Relaxed structures from a DFT study of interstitial Li at the threading edge (a-type) dislocation in SiC (P63mc)

They can include metastable forms and reference structures, such as a clean host or a free molecule. Learned potentials proposed many of the starting structures, and made any amorphous part.

The defect in the dipole's cell (C240LiSi240, charge +3), relaxed in r2SCAN:
481
Lattice="13.9724 -16.1839 0.0157 16.7774 16.1839 -0.0009 0 0 10.0766" pbc="T T T"
Si 16.601 -11.292 0.013
Si 21.33 -8.547 0.015
Si 19.757 -5.745 0.013
Si 3.013 -3.261 0.006
Si 11.866 -3.206 0.008
Si 9.96 -0.534 0.007
Si 12.969 -0.449 0.006
Si 23.347 -0.301 0.02
Si 7.63 2.068 0.017
Si 10.844 2.238 0.005
Si 8.997 4.901 0.006
Si 12.121 4.996 0.004
Si 21.182 5.2 0.015
Si 10.47 7.681 0.001
Si 13.565 7.716 0.001
Si 16.614 7.741 0.003
Si 19.649 7.732 0.006
Si 15.134 10.397 0.001
Si 18.173 10.353 0.003
Si 16.814 13.051 0.001
Si 4.823 -0.754 0.06
Si 19.162 -0.258 0.076
C 5.973 -3.463 1.844
C 7.39 -1.008 1.789
C 14.82 -13.956 1.901
C 10.421 -11.256 1.891
C 13.488 -11.273 1.899
C 16.612 -11.295 1.91
C 8.997 -8.601 1.883
C 12.039 -8.612 1.893
C 15.115 -8.583 1.902
C 18.236 -8.567 1.91
C 21.33 -8.55 1.913
C 7.487 -6.014 1.873
C 10.517 -5.983 1.883
C 13.538 -5.906 1.896
C 16.627 -5.844 1.901
C 22.902 -5.769 1.905
C 19.767 -5.727 1.914
C 8.941 -3.417 1.871
C 3.041 -3.236 1.889
C 11.868 -3.228 1.897
C 14.899 -3.166 1.899
C 18.031 -3.051 1.905
C 24.621 -3.085 1.907
C 21.396 -2.947 1.892
C 4.732 -0.616 1.932
C 1.856 -0.478 1.873
C 10.055 -0.541 1.897
C 12.981 -0.456 1.889
C 15.982 -0.386 1.892
C 26.537 -0.415 1.898
C 29.599 -0.44 1.897
C 23.441 -0.317 1.902
C 18.948 -0.118 1.898
C 7.466 1.95 1.908
C 4.033 2.145 1.895
C 10.773 2.209 1.896
C 28.503 2.25 1.893
C 13.874 2.3 1.886
C 25.481 2.299 1.885
C 16.84 2.41 1.866
C 22.576 2.472 1.873
C 19.711 2.601 1.865
C 5.81 4.798 1.899
C 8.957 4.851 1.906
C 12.094 4.969 1.896
C 15.149 5.044 1.885
C 24.189 5.021 1.88
C 18.145 5.124 1.879
C 21.176 5.137 1.887
C 22.723 7.648 1.879
C 10.462 7.655 1.896
C 13.558 7.698 1.89
C 16.608 7.729 1.885
C 19.651 7.701 1.882
C 21.207 10.226 1.873
C 18.184 10.345 1.884
C 12.055 10.38 1.89
C 15.139 10.382 1.887
C 16.825 13.04 1.887
C 13.768 13.062 1.888
Si 13.201 -14.854 2.53
Si 11.916 -12.16 2.529
Si 15.007 -12.172 2.529
Si 10.5 -9.495 2.527
Si 13.566 -9.493 2.529
Si 16.665 -9.481 2.531
Si 19.789 -9.512 2.532
Si 9.006 -6.867 2.523
Si 5.95 -6.82 2.523
Si 12.042 -6.849 2.526
Si 15.101 -6.784 2.528
Si 18.221 -6.713 2.53
Si 21.328 -6.687 2.534
Si 7.466 -4.304 2.515
Si 4.455 -4.242 2.516
Si 10.455 -4.245 2.521
Si 13.427 -4.125 2.526
Si 16.521 -4.038 2.527
Si 22.984 -3.957 2.544
Si 26.146 -4.017 2.536
Si 19.73 -3.852 2.541
Si 5.981 -1.766 2.522
Si 8.826 -1.702 2.526
Si 3.22 -1.471 2.54
Si 11.596 -1.445 2.529
Si 14.566 -1.382 2.513
Si 17.667 -1.259 2.501
Si 24.929 -1.315 2.536
Si 28.013 -1.349 2.532
Si 5.514 1.099 2.513
Si 9.312 1.166 2.524
Si 2.331 1.278 2.514
Si 12.437 1.317 2.517
Si 15.463 1.395 2.508
Si 23.928 1.443 2.537
Si 26.921 1.356 2.529
Si 18.375 1.546 2.487
Si 4.178 3.949 2.512
Si 7.399 3.859 2.516
Si 10.586 4.013 2.517
Si 13.674 4.094 2.518
Si 25.645 4.069 2.526
Si 16.687 4.175 2.512
Si 22.652 4.229 2.535
Si 19.663 4.312 2.534
Si 8.918 6.708 2.522
Si 12.032 6.773 2.522
Si 15.096 6.819 2.521
Si 24.231 6.761 2.525
Si 18.123 6.859 2.524
Si 21.18 6.854 2.528
Si 19.669 9.426 2.523
Si 10.482 9.478 2.521
Si 13.588 9.483 2.521
Si 16.643 9.483 2.523
Si 15.264 12.15 2.521
Si 18.28 12.096 2.524
Si 17.076 14.811 2.518
Si 21.922 -1.271 2.641
Si 21.093 1.798 2.663
C 5.976 -1.835 4.328
C 13.253 -14.863 4.427
C 11.939 -12.17 4.422
C 15.029 -12.182 4.427
C 10.507 -9.504 4.417
C 13.575 -9.501 4.423
C 16.674 -9.489 4.432
C 19.79 -9.528 4.44
C 9.006 -6.874 4.405
C 12.037 -6.857 4.416
C 5.945 -6.827 4.402
C 15.096 -6.793 4.427
C 18.222 -6.719 4.437
C 21.331 -6.7 4.441
C 4.451 -4.266 4.384
C 7.462 -4.325 4.388
C 10.436 -4.253 4.401
C 13.401 -4.14 4.42
C 16.501 -4.048 4.431
C 26.173 -4.026 4.435
C 19.743 -3.832 4.443
C 8.779 -1.719 4.396
C 3.256 -1.504 4.411
C 11.534 -1.475 4.418
C 14.49 -1.409 4.409
C 28.078 -1.36 4.424
C 17.555 -1.322 4.39
C 22.034 -1.32 4.393
C 25.02 -1.324 4.421
C 5.592 1.091 4.431
C 9.254 1.163 4.432
C 2.39 1.272 4.42
C 12.375 1.303 4.423
C 26.973 1.344 4.421
C 15.396 1.384 4.415
C 23.977 1.418 4.415
C 18.285 1.593 4.4
C 21.115 1.653 4.422
C 4.195 3.936 4.419
C 7.399 3.851 4.422
C 10.572 3.998 4.421
C 13.655 4.076 4.418
C 25.661 4.057 4.418
C 16.665 4.173 4.409
C 22.667 4.213 4.41
C 19.65 4.283 4.41
C 8.919 6.695 4.424
C 12.031 6.759 4.421
C 15.093 6.809 4.414
C 18.119 6.848 4.406
C 21.176 6.841 4.404
C 24.235 6.758 4.409
C 19.667 9.414 4.4
C 10.493 9.46 4.424
C 13.599 9.474 4.417
C 16.65 9.474 4.409
C 15.291 12.141 4.411
C 18.297 12.082 4.402
C 17.13 14.797 4.412
C 23.001 -3.996 4.452
Si 10.438 -11.263 5.048
Si 13.505 -11.279 5.048
Si 16.623 -11.302 5.048
Si 9.001 -8.607 5.045
Si 12.043 -8.62 5.047
Si 15.118 -8.593 5.048
Si 7.484 -6.034 5.041
Si 10.509 -5.994 5.045
Si 13.528 -5.922 5.046
Si 16.616 -5.858 5.049
Si 19.768 -5.746 5.048
Si 5.961 -3.516 5.041
Si 8.919 -3.447 5.046
Si 3.055 -3.266 5.037
Si 11.838 -3.253 5.046
Si 14.862 -3.186 5.045
Si 4.806 -0.668 5.013
Si 15.83 -0.374 5.048
Si 23.567 -0.354 5.016
Si 26.62 -0.425 5.048
Si 4.069 2.138 5.045
Si 13.823 2.293 5.046
Si 22.599 2.464 5.041
Si 5.807 4.804 5.039
Si 8.962 4.855 5.035
Si 12.085 4.961 5.04
Si 15.132 5.042 5.041
Si 24.199 5.022 5.047
Si 18.138 5.118 5.047
Si 21.174 5.119 5.039
Si 10.471 7.645 5.039
Si 22.719 7.637 5.043
Si 13.561 7.691 5.04
Si 16.608 7.721 5.041
Si 19.649 7.691 5.041
Si 21.201 10.207 5.041
Si 18.189 10.331 5.039
Si 12.072 10.369 5.04
Si 15.152 10.372 5.04
Si 16.854 13.027 5.039
Si 13.805 13.053 5.036
Si 14.86 -13.962 5.054
Si 18.235 -8.575 5.05
Si 21.33 -8.562 5.053
Si 22.919 -5.8 5.057
Si 18.006 -3.08 5.051
Si 24.658 -3.099 5.051
Si 21.463 -2.978 5.057
Si 7.309 -1.073 5.131
Si 9.977 -0.567 5.066
Si 1.919 -0.491 5.06
Si 12.895 -0.47 5.051
Si 29.661 -0.45 5.056
Si 18.518 -0.04 5.122
Si 7.479 2.015 5.053
Si 10.744 2.206 5.05
Si 28.543 2.242 5.051
Si 25.52 2.288 5.051
Si 16.77 2.433 5.052
Si 19.714 2.557 5.052
Li 21.029 -0.088 5.541
C 14.856 -13.963 6.945
C 13.5 -11.27 6.937
C 16.62 -11.302 6.942
C 10.436 -11.249 6.932
C 9.006 -8.58 6.924
C 12.042 -8.599 6.932
C 15.116 -8.584 6.94
C 18.234 -8.578 6.948
C 7.488 -5.999 6.914
C 10.504 -5.953 6.924
C 13.529 -5.898 6.935
C 16.621 -5.848 6.945
C 19.757 -5.745 6.948
C 5.954 -3.498 6.897
C 8.888 -3.362 6.905
C 3.047 -3.267 6.906
C 11.826 -3.223 6.928
C 14.872 -3.163 6.934
C 18.013 -3.067 6.944
C 24.604 -3.069 6.947
C 5.146 -0.776 6.879
C 6.785 -0.811 6.894
C 9.815 -0.557 6.937
C 2.041 -0.501 6.941
C 12.873 -0.467 6.934
C 15.91 -0.404 6.925
C 26.603 -0.421 6.937
C 29.682 -0.447 6.942
C 18.992 -0.306 6.857
C 23.548 -0.336 6.908
C 4.09 2.124 6.939
C 7.576 2.083 6.943
C 10.788 2.224 6.944
C 28.536 2.247 6.937
C 13.867 2.299 6.935
C 25.513 2.301 6.935
C 16.851 2.389 6.933
C 19.728 2.597 6.916
C 22.624 2.554 6.906
C 5.823 4.792 6.939
C 8.986 4.891 6.93
C 12.102 4.983 6.931
C 15.156 5.044 6.928
C 18.15 5.133 6.922
C 24.204 5.057 6.925
C 21.177 5.181 6.906
C 10.467 7.673 6.934
C 13.563 7.707 6.93
C 16.61 7.737 6.923
C 19.645 7.719 6.915
C 22.723 7.674 6.917
C 21.198 10.23 6.912
C 18.184 10.348 6.917
C 12.055 10.393 6.933
C 15.146 10.39 6.926
C 16.851 13.041 6.921
C 13.783 13.067 6.924
C 21.331 -8.557 6.952
C 22.885 -5.751 6.956
C 21.327 -2.882 6.959
Si 7.357 -2.571 7.549
Si 4.587 -2.484 7.546
Si 16.505 -13.099 7.576
Si 13.347 -13.044 7.571
Si 11.987 -10.369 7.568
Si 15.076 -10.384 7.569
Si 18.222 -10.43 7.572
Si 8.962 -10.314 7.568
Si 7.491 -7.715 7.563
Si 10.526 -7.709 7.565
Si 13.569 -7.691 7.567
Si 16.663 -7.672 7.569
Si 19.777 -7.617 7.571
Si 5.96 -5.184 7.559
Si 8.973 -5.11 7.563
Si 11.977 -5.01 7.564
Si 15.032 -4.968 7.566
Si 18.141 -4.893 7.567
Si 24.49 -4.873 7.57
Si 21.319 -4.791 7.573
Si 10.26 -2.338 7.562
Si 13.267 -2.26 7.563
Si 16.34 -2.201 7.565
Si 26.256 -2.195 7.568
Si 19.531 -2.093 7.557
Si 23.085 -2.09 7.571
Si 3.755 0.35 7.567
Si 8.109 0.338 7.571
Si 0.559 0.452 7.562
Si 11.237 0.451 7.572
Si 14.283 0.526 7.573
Si 25.162 0.537 7.567
Si 28.207 0.481 7.572
Si 17.253 0.644 7.582
Si 20.089 0.94 7.599
Si 22.349 0.866 7.568
Si 5.826 2.928 7.575
Si 9.116 3.088 7.566
Si 12.269 3.197 7.567
Si 27.066 3.173 7.57
Si 15.301 3.277 7.571
Si 24.127 3.33 7.568
Si 18.24 3.413 7.572
Si 21.192 3.494 7.561
Si 7.382 5.769 7.559
Si 10.513 5.856 7.561
Si 13.604 5.924 7.562
Si 16.632 5.989 7.564
Si 19.654 6.006 7.564
Si 22.713 5.962 7.565
Si 21.188 8.516 7.561
Si 8.903 8.584 7.561
Si 12.016 8.593 7.56
Si 15.092 8.619 7.56
Si 18.14 8.603 7.56
Si 19.73 11.168 7.557
Si 13.631 11.285 7.557
Si 16.702 11.269 7.558
Si 18.425 13.91 7.557
Si 15.379 13.962 7.555
C 8.949 -10.312 9.448
C 7.493 -7.7 9.442
C 5.964 -5.152 9.432
C 8.99 -5.092 9.443
C 4.531 -2.466 9.435
C 7.414 -2.542 9.401
C 3.569 0.378 9.438
C 8.304 0.366 9.424
C 17.447 0.617 9.441
C 22.038 0.855 9.441
C 15.353 3.284 9.448
C 24.089 3.323 9.441
C 18.288 3.401 9.436
C 21.196 3.532 9.427
C 16.647 5.989 9.447
C 19.659 6.019 9.443
C 22.716 5.975 9.442
C 21.194 8.528 9.442
C 18.137 8.611 9.447
C 19.718 11.177 9.447
C 18.377 13.923 9.447
C 15.333 13.973 9.449
C 14.434 -15.719 9.461
C 16.474 -13.092 9.476
C 13.308 -13.036 9.464
C 11.971 -10.362 9.458
C 15.064 -10.377 9.469
C 18.223 -10.433 9.479
C 10.525 -7.702 9.451
C 13.569 -7.678 9.463
C 16.667 -7.663 9.471
C 19.776 -7.603 9.478
C 22.874 -7.592 9.478
C 11.991 -4.99 9.458
C 15.049 -4.95 9.463
C 18.154 -4.872 9.47
C 24.475 -4.862 9.471
C 21.317 -4.78 9.477
C 10.307 -2.311 9.453
C 13.319 -2.239 9.459
C 16.392 -2.178 9.464
C 26.208 -2.187 9.468
C 19.583 -2.052 9.48
C 23.03 -2.087 9.473
C 11.35 0.471 9.453
C 14.393 0.536 9.457
C 25.026 0.546 9.462
C 28.124 0.49 9.462
C 20.407 0.897 9.452
C 5.83 2.877 9.474
C 9.143 3.092 9.477
C 12.312 3.208 9.461
C 27.027 3.182 9.454
C 7.382 5.768 9.467
C 10.52 5.861 9.465
C 13.618 5.931 9.455
C 12.012 8.601 9.458
C 15.09 8.626 9.452
C 13.614 11.296 9.453
C 16.686 11.281 9.45
Si 14.803 -13.954 10.088
Si 13.479 -11.26 10.087
Si 10.417 -11.238 10.085
Si 8.999 -8.575 10.082
Si 12.037 -8.592 10.084
Si 15.112 -8.575 10.086
Si 18.233 -8.571 10.089
Si 7.489 -5.981 10.078
Si 10.514 -5.95 10.079
Si 13.539 -5.888 10.083
Si 16.63 -5.838 10.083
Si 22.885 -5.747 10.084
Si 5.957 -3.439 10.055
Si 8.921 -3.353 10.071
Si 14.907 -3.149 10.083
Si 18.046 -3.052 10.081
Si 24.579 -3.06 10.086
Si 21.33 -2.918 10.07
Si 7.121 -0.837 10.077
Si 1.907 -0.489 10.066
Si 16.021 -0.386 10.083
Si 26.503 -0.408 10.087
Si 29.598 -0.437 10.088
Si 4.027 2.126 10.076
Si 13.925 2.314 10.079
Si 25.46 2.312 10.083
Si 28.486 2.257 10.086
Si 16.918 2.395 10.07
Si 22.56 2.536 10.078
Si 19.808 2.584 10.08
Si 5.822 4.795 10.075
Si 15.175 5.057 10.079
Si 18.175 5.135 10.081
Si 24.185 5.054 10.082
Si 22.727 7.684 10.081
Si 21.202 10.248 10.077
Si 12.044 10.401 10.074
Si 13.748 13.077 10.075

The defect in the dipole's cell (C240LiSi240, charge -1), relaxed in r2SCAN:
481
Lattice="13.9724 -16.1839 0.0157 16.7774 16.1839 -0.0009 0 0 10.0766" pbc="T T T"
Si 19.751 -5.753 0.019
Si 3.002 -3.272 0.004
Si 8.897 -3.33 0.008
Si 11.847 -3.197 0.01
Si 14.892 -3.143 0.014
Si 18.032 -3.048 0.027
Si 24.556 -3.041 0.02
Si 9.938 -0.523 0.008
Si 12.951 -0.444 0.012
Si 16.008 -0.385 0.033
Si 4.05 2.108 0.008
Si 7.644 2.098 0.022
Si 10.843 2.243 0.006
Si 13.925 2.309 0.008
Si 16.92 2.383 0.009
Si 9.005 4.912 0.001
Si 12.123 4.996 0.002
Si 21.308 -2.954 0.062
Si 4.801 -0.776 0.075
Si 7.105 -0.804 0.11
Si 19.17 -0.262 0.104
Si 23.359 -0.277 0.06
C 5.952 -3.476 1.847
C 22.624 2.525 1.832
C 19.716 2.601 1.838
C 14.85 -13.966 1.895
C 13.5 -11.271 1.893
C 16.627 -11.317 1.905
C 10.439 -11.235 1.882
C 9 -8.588 1.878
C 12.039 -8.599 1.889
C 15.115 -8.589 1.899
C 18.223 -8.582 1.906
C 21.328 -8.553 1.908
C 7.48 -6.009 1.874
C 10.5 -5.96 1.886
C 13.525 -5.902 1.896
C 16.61 -5.848 1.902
C 19.729 -5.775 1.917
C 22.901 -5.78 1.907
C 8.9 -3.363 1.884
C 3.017 -3.268 1.885
C 11.844 -3.222 1.899
C 14.876 -3.163 1.907
C 18.009 -3.055 1.921
C 21.32 -3.133 1.88
C 24.59 -3.065 1.909
C 7.286 -0.76 1.936
C 4.672 -0.687 1.924
C 1.838 -0.494 1.871
C 10.023 -0.543 1.887
C 12.958 -0.454 1.897
C 15.967 -0.388 1.915
C 26.565 -0.403 1.893
C 29.604 -0.441 1.892
C 23.571 -0.187 1.868
C 4.109 2.093 1.894
C 7.504 2.056 1.904
C 10.772 2.214 1.897
C 13.874 2.3 1.893
C 25.523 2.348 1.873
C 28.528 2.259 1.884
C 16.843 2.413 1.883
C 5.817 4.81 1.892
C 8.974 4.882 1.902
C 12.1 4.972 1.895
C 15.151 5.042 1.888
C 24.204 5.042 1.867
C 18.146 5.116 1.874
C 21.181 5.146 1.872
C 10.469 7.663 1.893
C 13.557 7.701 1.888
C 16.604 7.721 1.882
C 19.645 7.694 1.876
C 22.722 7.652 1.873
C 21.195 10.214 1.872
C 18.171 10.33 1.881
C 12.047 10.391 1.887
C 15.132 10.379 1.884
C 16.813 13.031 1.884
C 13.758 13.065 1.886
C 18.96 -0.11 1.952
Li 21.759 -1.2 2.404
Si 13.217 -14.859 2.52
Si 11.926 -12.157 2.517
Si 15.02 -12.185 2.519
Si 10.504 -9.484 2.519
Si 13.566 -9.492 2.523
Si 16.667 -9.499 2.524
Si 19.785 -9.513 2.524
Si 8.999 -6.856 2.52
Si 5.944 -6.818 2.519
Si 12.028 -6.834 2.523
Si 15.092 -6.784 2.526
Si 18.206 -6.729 2.526
Si 21.318 -6.684 2.526
Si 4.443 -4.252 2.513
Si 7.449 -4.295 2.514
Si 10.415 -4.21 2.522
Si 13.405 -4.117 2.528
Si 16.507 -4.034 2.532
Si 26.112 -3.994 2.529
Si 19.747 -3.875 2.528
Si 22.893 -3.918 2.522
Si 5.97 -1.777 2.51
Si 8.719 -1.618 2.522
Si 3.187 -1.507 2.53
Si 11.56 -1.436 2.525
Si 14.546 -1.375 2.532
Si 24.89 -1.266 2.515
Si 28.012 -1.342 2.523
Si 5.721 0.968 2.468
Si 9.283 1.18 2.506
Si 2.374 1.254 2.501
Si 12.433 1.321 2.52
Si 15.467 1.391 2.527
Si 26.936 1.364 2.512
Si 23.973 1.467 2.496
Si 18.383 1.558 2.519
Si 21.147 1.776 2.52
Si 4.21 3.911 2.498
Si 7.418 3.894 2.5
Si 10.589 4.019 2.513
Si 13.676 4.089 2.52
Si 25.666 4.089 2.511
Si 16.688 4.167 2.521
Si 22.666 4.247 2.51
Si 19.674 4.305 2.512
Si 8.925 6.721 2.515
Si 12.03 6.776 2.518
Si 15.092 6.814 2.52
Si 18.12 6.848 2.518
Si 24.235 6.771 2.514
Si 21.179 6.855 2.518
Si 19.659 9.416 2.518
Si 10.469 9.491 2.512
Si 13.575 9.491 2.516
Si 16.631 9.474 2.518
Si 18.261 12.079 2.519
Si 15.247 12.15 2.515
Si 17.066 14.806 2.512
Si 17.655 -1.263 2.55
C 5.949 -1.866 4.326
C 21.138 1.704 4.342
C 13.266 -14.864 4.42
C 11.944 -12.166 4.414
C 15.036 -12.187 4.42
C 10.506 -9.497 4.41
C 13.57 -9.5 4.418
C 16.672 -9.498 4.427
C 19.787 -9.524 4.434
C 8.998 -6.87 4.403
C 5.94 -6.829 4.399
C 12.022 -6.849 4.415
C 15.082 -6.796 4.426
C 18.205 -6.722 4.435
C 21.32 -6.689 4.437
C 4.438 -4.281 4.385
C 7.449 -4.326 4.39
C 10.407 -4.238 4.405
C 13.377 -4.137 4.422
C 16.474 -4.054 4.437
C 22.986 -3.966 4.446
C 26.165 -4.02 4.431
C 19.72 -3.825 4.448
C 8.739 -1.695 4.402
C 3.231 -1.53 4.404
C 11.505 -1.465 4.419
C 14.457 -1.403 4.425
C 28.082 -1.359 4.418
C 17.472 -1.308 4.436
C 25.032 -1.316 4.413
C 5.66 1.049 4.414
C 9.251 1.178 4.424
C 2.411 1.257 4.413
C 12.371 1.309 4.425
C 15.393 1.372 4.428
C 23.994 1.433 4.398
C 26.986 1.351 4.41
C 18.283 1.586 4.424
C 4.212 3.92 4.409
C 7.408 3.867 4.415
C 10.573 4.007 4.417
C 13.655 4.074 4.42
C 25.669 4.07 4.406
C 16.663 4.163 4.419
C 22.669 4.218 4.389
C 19.661 4.285 4.391
C 8.918 6.708 4.418
C 12.028 6.764 4.418
C 15.089 6.805 4.414
C 18.117 6.838 4.402
C 21.176 6.84 4.395
C 24.234 6.762 4.4
C 19.658 9.403 4.397
C 10.485 9.473 4.419
C 13.591 9.475 4.414
C 16.642 9.464 4.406
C 15.282 12.136 4.408
C 18.283 12.066 4.398
C 17.122 14.788 4.408
Si 20.78 -0.087 4.485
C 22.021 -1.247 4.565
Si 14.877 -13.972 5.042
Si 10.444 -11.258 5.038
Si 13.51 -11.282 5.039
Si 16.633 -11.316 5.038
Si 8.999 -8.601 5.039
Si 12.039 -8.613 5.041
Si 15.114 -8.596 5.042
Si 18.231 -8.573 5.045
Si 21.327 -8.547 5.046
Si 7.476 -6.029 5.04
Si 10.493 -5.979 5.042
Si 13.514 -5.917 5.045
Si 16.603 -5.857 5.048
Si 22.909 -5.77 5.046
Si 19.752 -5.728 5.045
Si 5.947 -3.521 5.044
Si 8.888 -3.418 5.048
Si 3.042 -3.283 5.032
Si 11.813 -3.241 5.044
Si 14.839 -3.179 5.048
Si 24.648 -3.084 5.041
Si 4.783 -0.704 5
Si 29.662 -0.454 5.048
Si 23.596 -0.353 5.026
Si 26.623 -0.427 5.036
Si 7.495 2.018 5.039
Si 4.106 2.109 5.02
Si 10.742 2.209 5.042
Si 28.555 2.241 5.039
Si 25.535 2.294 5.036
Si 22.643 2.479 5.025
Si 19.686 2.573 5.04
Si 5.816 4.806 5.029
Si 8.964 4.867 5.028
Si 12.086 4.963 5.037
Si 15.133 5.033 5.044
Si 24.206 5.026 5.033
Si 18.137 5.105 5.041
Si 21.179 5.119 5.029
Si 22.718 7.638 5.036
Si 10.467 7.66 5.033
Si 13.557 7.693 5.037
Si 16.605 7.713 5.038
Si 19.645 7.683 5.036
Si 21.192 10.2 5.037
Si 18.181 10.322 5.034
Si 12.063 10.379 5.034
Si 15.145 10.371 5.035
Si 16.847 13.022 5.033
Si 13.797 13.057 5.03
Si 17.976 -3.066 5.058
Si 21.46 -2.956 5.067
Si 7.255 -1.012 5.094
Si 9.947 -0.561 5.065
Si 1.913 -0.504 5.054
Si 12.876 -0.473 5.053
Si 15.847 -0.411 5.058
Si 18.66 -0.121 5.116
Si 13.828 2.282 5.05
Si 16.779 2.405 5.067
C 14.868 -13.967 6.937
C 13.504 -11.269 6.929
C 16.626 -11.309 6.933
C 10.442 -11.242 6.923
C 9.003 -8.577 6.919
C 12.038 -8.594 6.928
C 15.113 -8.587 6.936
C 18.229 -8.581 6.944
C 21.328 -8.552 6.945
C 7.481 -5.998 6.914
C 10.49 -5.945 6.924
C 13.516 -5.897 6.935
C 16.607 -5.851 6.946
C 19.741 -5.75 6.944
C 22.88 -5.745 6.947
C 5.948 -3.499 6.905
C 3.035 -3.281 6.902
C 8.864 -3.349 6.914
C 11.807 -3.218 6.928
C 14.85 -3.165 6.939
C 24.598 -3.062 6.945
C 5.125 -0.785 6.873
C 6.763 -0.808 6.888
C 2.036 -0.509 6.935
C 9.792 -0.547 6.943
C 12.848 -0.463 6.94
C 15.872 -0.406 6.947
C 26.617 -0.415 6.927
C 29.686 -0.449 6.936
C 23.588 -0.328 6.919
C 4.106 2.112 6.923
C 7.579 2.089 6.936
C 10.785 2.23 6.938
C 13.862 2.296 6.941
C 25.528 2.311 6.918
C 28.548 2.251 6.928
C 22.623 2.539 6.882
C 19.741 2.572 6.898
C 5.826 4.795 6.931
C 8.989 4.899 6.924
C 12.103 4.984 6.93
C 15.155 5.035 6.931
C 18.154 5.115 6.917
C 24.205 5.056 6.911
C 21.179 5.172 6.895
C 10.466 7.679 6.929
C 13.561 7.706 6.928
C 16.609 7.726 6.921
C 19.643 7.709 6.911
C 22.721 7.671 6.911
C 21.192 10.222 6.91
C 18.177 10.337 6.914
C 12.05 10.397 6.929
C 15.141 10.386 6.923
C 16.844 13.033 6.916
C 13.778 13.068 6.92
C 17.987 -3.074 6.957
C 21.308 -2.892 6.975
C 18.835 -0.298 6.978
C 16.846 2.364 6.952
Si 4.573 -2.493 7.544
Si 22.336 0.83 7.535
Si 24.133 3.32 7.546
Si 21.193 3.476 7.542
Si 16.52 -13.111 7.566
Si 13.358 -13.047 7.562
Si 11.991 -10.366 7.56
Si 15.082 -10.389 7.562
Si 18.225 -10.431 7.565
Si 8.965 -10.314 7.557
Si 7.487 -7.712 7.559
Si 10.52 -7.701 7.561
Si 13.566 -7.688 7.563
Si 16.659 -7.67 7.567
Si 19.771 -7.612 7.566
Si 22.872 -7.588 7.571
Si 5.952 -5.182 7.561
Si 8.959 -5.094 7.565
Si 11.964 -5.002 7.563
Si 15.02 -4.964 7.567
Si 18.131 -4.888 7.571
Si 24.48 -4.861 7.569
Si 21.305 -4.787 7.574
Si 7.335 -2.544 7.567
Si 10.239 -2.328 7.565
Si 13.248 -2.254 7.566
Si 16.318 -2.195 7.575
Si 26.25 -2.187 7.566
Si 19.488 -2.067 7.59
Si 23.071 -2.078 7.588
Si 3.753 0.34 7.564
Si 8.08 0.337 7.586
Si 0.561 0.446 7.556
Si 11.22 0.453 7.573
Si 14.273 0.514 7.577
Si 25.179 0.544 7.566
Si 28.215 0.481 7.564
Si 17.26 0.59 7.622
Si 20.085 0.874 7.561
Si 5.836 2.927 7.567
Si 9.119 3.094 7.559
Si 12.27 3.194 7.565
Si 27.078 3.177 7.558
Si 15.307 3.259 7.577
Si 18.241 3.382 7.562
Si 7.384 5.776 7.552
Si 10.515 5.863 7.556
Si 13.606 5.921 7.561
Si 16.634 5.974 7.56
Si 19.655 5.993 7.556
Si 22.714 5.956 7.554
Si 21.185 8.511 7.556
Si 12.013 8.601 7.556
Si 15.09 8.616 7.557
Si 18.136 8.594 7.555
Si 19.722 11.159 7.554
Si 13.626 11.29 7.553
Si 16.697 11.265 7.553
Si 18.418 13.902 7.552
Si 15.375 13.962 7.55
C 8.956 -10.303 9.439
C 7.49 -7.695 9.439
C 10.522 -7.691 9.449
C 5.957 -5.152 9.432
C 8.976 -5.076 9.448
C 4.517 -2.48 9.426
C 7.394 -2.504 9.434
C 3.566 0.368 9.432
C 8.277 0.375 9.442
C 25.058 0.571 9.44
C 20.408 0.89 9.442
C 22.048 0.861 9.42
C 27.047 3.196 9.442
C 24.105 3.334 9.416
C 18.285 3.393 9.427
C 21.199 3.532 9.407
C 16.648 5.982 9.444
C 19.658 6.013 9.435
C 22.719 5.978 9.431
C 21.19 8.524 9.437
C 15.09 8.623 9.449
C 18.133 8.602 9.443
C 19.709 11.165 9.443
C 13.61 11.298 9.449
C 16.682 11.275 9.447
C 18.37 13.914 9.443
C 15.33 13.971 9.446
C 14.439 -15.723 9.455
C 16.493 -13.102 9.469
C 13.326 -13.034 9.456
C 11.981 -10.354 9.452
C 15.073 -10.381 9.463
C 18.225 -10.437 9.471
C 13.568 -7.676 9.46
C 16.663 -7.665 9.468
C 19.768 -7.614 9.472
C 22.874 -7.594 9.472
C 11.98 -4.984 9.458
C 15.037 -4.948 9.466
C 18.143 -4.875 9.476
C 24.466 -4.856 9.47
C 21.304 -4.81 9.457
C 10.29 -2.304 9.454
C 13.3 -2.235 9.463
C 16.372 -2.177 9.476
C 26.204 -2.178 9.466
C 19.561 -2.06 9.511
C 23.015 -2.077 9.495
C 11.332 0.477 9.453
C 14.374 0.535 9.466
C 28.138 0.497 9.454
C 17.423 0.62 9.494
C 5.841 2.883 9.465
C 9.152 3.107 9.466
C 12.312 3.21 9.461
C 15.352 3.279 9.458
C 7.385 5.77 9.459
C 10.527 5.869 9.459
C 13.621 5.932 9.455
C 12.012 8.607 9.454
Si 22.578 2.539 10.042
Si 14.818 -13.961 10.082
Si 13.487 -11.262 10.079
Si 16.611 -11.305 10.084
Si 10.425 -11.232 10.075
Si 8.998 -8.569 10.076
Si 12.037 -8.585 10.079
Si 15.113 -8.578 10.082
Si 18.231 -8.576 10.085
Si 21.329 -8.545 10.087
Si 7.481 -5.975 10.079
Si 10.501 -5.936 10.081
Si 13.531 -5.882 10.083
Si 16.623 -5.835 10.086
Si 22.872 -5.744 10.089
Si 5.948 -3.436 10.062
Si 1.904 -0.496 10.066
Si 26.505 -0.395 10.087
Si 29.597 -0.437 10.084
Si 25.478 2.321 10.07
Si 28.497 2.259 10.076
Si 19.81 2.572 10.051
Si 5.827 4.794 10.069
Si 15.176 5.048 10.08
Si 18.176 5.122 10.073
Si 24.192 5.057 10.067
Si 21.185 5.194 10.075
Si 10.47 7.687 10.074
Si 13.562 7.718 10.075
Si 16.61 7.732 10.076
Si 19.646 7.724 10.076
Si 22.726 7.683 10.074
Si 21.196 10.244 10.076
Si 18.165 10.343 10.075
Si 12.033 10.412 10.072
Si 15.125 10.396 10.073
Si 16.804 13.046 10.075
Si 13.735 13.084 10.073
